Simulation summary

When SnC (R3m) is calculated with DFT-r2SCAN, the calculated band gap is 1.06 eV.

When Nb$_4$Pt$_3$Rh (Pmmm, orthorhombic) is calculated with DFT-PBEsol (remark: without LO-TO splitting), the highest zone-center phonon is 251 cm-1.

When Si$_2$N$_2$O (disilicon dinitride oxide) (Cmc2$_1$, orthorhombic) (+3.6% shear strain between [100] and [010]) is calculated with PBEsol0, the calculated band gap is 7.22 eV.

We ran DFT-PBEsol on MnNiAl$_2$ (P4/mmm, tetragonal) and found that its density of states within about 0.2 eV of the Fermi level is 0.434 states/eV per atom, its mean Fermi velocity is 4.545 10⁵ m/s, its spin polarisation near the Fermi level is -30.65 % and its largest spin moment on one atom is 2.114 μB.

We ran r²SCANh on monoclinic InGaAl3Sb5 (Cm, no. 8) (+1.6% biaxial strain in (001), no Poisson relaxation) and found that its calculated band gap is 1.25 eV.

We ran DFT-PBEsol on In$_2$Ga$_3$P$_4$Sb (R3m, rhombohedral) (-1.5% uniaxial strain along [11-20]) and found that its volume is 23.7 Å³/atom.

We ran MS-B86bl on PbMgF$_4$ (Cmcm, orthorhombic) (remark: doubtful: it includes the strain energy of another functional's geometry) and found that its formation energy is -2.72 eV/atom.

When CdAl$_2$O$_4$ (cadmium aluminum oxide) (P-42m, tetragonal) is calculated with DFT-HSE06, the volume is 13.2 Å³/atom.

When Li2Ba2PBi (P-6m2) is calculated with DFT-r2SCAN (remark: doubtful), the electron effective mass is 0.40 m_e.

We ran PET-OMAD-S (machine-learned potential) on Cu2Ga3Sn (Cmmm) and found that its formation energy is 0.09 eV/atom.

We ran PET-OMAD-S (machine-learned potential) on La3GeS2 (C2/m) (C2/m order) and found that its bulk modulus is 73 GPa.

When Cu$_3$AsTe$_4$ (Pmn2$_1$, orthorhombic) is calculated with PET-OMat-S (machine-learned potential), the volume is 27.2 Å³/atom.

When Ag$_2$InSbSe$_4$ (F222, orthorhombic) is calculated with DFT-HSE06, the calculated band gap is 0.00 eV.

We ran optB88-vdW on ZrTiCu (Cmmm, orthorhombic) and found that its volume is 17.3 Å³/atom.

When Ga6N2P3As (P3m1) is calculated with MACE-MPA-0 (machine-learned potential), the formation energy is -0.23 eV/atom.

When Lu$_4$SnSiS$_2$ (I-4m2, tetragonal) is calculated with MS-PBEl, the calculated band gap is 0.00 eV.